At the r2SCAN+rVV10 level, the band of the symmetric C-H stretch of CH2 bonded to two C (mixed with the C-H stretch of CH bonded to two C and Ir; the higher in wavenumber of 2 such; 2 modes per cell) at the reacting site after the step O-H* + Ir(EtCp)(cod) → O-Ir(cod)* + EtCpH (cod = 1,5-cyclooctadiene) on (101)-oriented alpha-cristobalite SiO2 with 4.9 Q3 Si-OH surface sites per nm² (A_cell = 1.6 nm²) (remark: such values missed their lab check in r2SCAN+rVV10; the product may have lower forms) shows a harmonic wavenumber of the band's lowest mode of 3027 cm-1, a harmonic wavenumber of the band's highest mode of 3033 cm-1, a harmonic wavenumber (as seen by a field normal to the surface) of 3032 cm-1 and a harmonic wavenumber (as seen by a field parallel to the surface) of 3027 cm-1.

According to r2SCAN meta-GGA, an O atom (bonded to 1 Ga and 2 Zn; 2.47 Å from the defect) at an O vacancy holding one H (charge -1; as H on metal; the missing O was bonded to 1 Ga and 3 Zn; nearest metals Zn at 1.7 Å, Ga at 1.9 Å, Zn at 1.9 Å, Zn at 2.0 Å and Zn at 3.5 Å) in a-GaZnO (Ga:Zn = 1:2) (remark: not checked against measurements; a learned potential made the glass; it may ionize in a larger cell; metals trap two of the electrons, and in HSE06 such forms are almost never as stable as charge +1; without the cell's charged background, about 0.2 eV higher per unit of positive charge; with the core hole its sign may differ) has an initial-state O 1s binding-energy shift (relative to its element's mean in the defect-free film) of -0.10 eV and an initial-state O 1s binding-energy shift (relative to the same atom without the defect) of 0.16 eV.

According to harmonic transition-state theory on optB88-vdW//rev-vdW-DF2, the reaction IrCp(CO)2* → IrCp(CO)* + CO* on Ir(111) precovered with 1.9 (Cp) per nm² (lateral cell area: 1.61 nm²) (remark: the same calculation in rev-vdW-DF2 missed its lab check on clean surfaces' barriers; an adsorbate's ring lies on the surface, and has nearly left its metal; the layer has a lower arrangement that the search missed; may be too fast, as any rise to the separated fragments isn't counted) has a log10 of the forward rate constant in s⁻¹ (200 °C) of 13.0, a log10 of the forward rate constant in s⁻¹ (300 °C) of 13.1 and a log10 of the forward rate constant in s⁻¹ (400 °C) of 13.1.

At the RPBE level, (11-25)[1-100] symmetric tilt grain boundary in hcp Zr (remark: the same calculation in r2SCAN missed its lab check; may depend on the cell's size; the boundary is a wide layer) shows a grain boundary energy of 0.663 J/m².

According to RPBE//r2SCAN+rVV10, the etch reaction ZnCl2(s) + 2 PEt3(g) → ZnCl2(PEt3)2(g) of bulk ZnCl2 in Pna21 (remark: only r2SCAN+rVV10 has a lab check's verdict) has an overall reaction energy per atom removed of -0.77 eV.

At the DLPNO-CCSD(T)/CBS//B3LYP-D4 plus ωB97M-V/SMD solvation level, the oxidation of the Si-Si bond in the SiH3-SiH3 cluster (a model for silicon) by the HO2⁻ anion in aqueous medium (1 further explicit water, etchant at 1 mol/L, an alternative to the lowest path found, multistep oxidation) (remark: this method missed its lab check; with so few waters the barrier may be far off) shows a Gibbs energy barrier at 25 °C (largest rise from the reactants or any minimum reached first) of 32.4 kJ/mol.

According to GGA-PBEsol, Pt-segregated Mo(110)/TiN(001) coincidence interface (area per solute 0.84 nm², supercell with 12:10 surface cells, rotation angle 26.2°, in-plane strains in TiN of -1.9% and -4.1%) (remark: the same calculation in r2SCAN missed its lab check; an idealized interface, with no sites tried inside the TiN; the fracture surfaces are metastable) has a Rice-Wang change in the work of separation per solute atom (negative if embrittling) (solute on the TiN fracture surface) of 3.10 eV.

At the transition-state theory on r2SCAN+rVV10 level, a single Au adatom at a close-packed step of W(110) (remark: this method missed its lab check on barriers; the slab's magnetism may be an artefact) shows a rate per path of hopping on the terrace (25 °C) of 4.1e+07 s⁻¹, a rate per path of hopping on the terrace (100 °C) of 3.1e+08 s⁻¹, a rate per path of hopping on the terrace (250 °C) of 3.2e+09 s⁻¹ and a rate per path of hopping on the terrace (400 °C) of 1.2e+10 s⁻¹.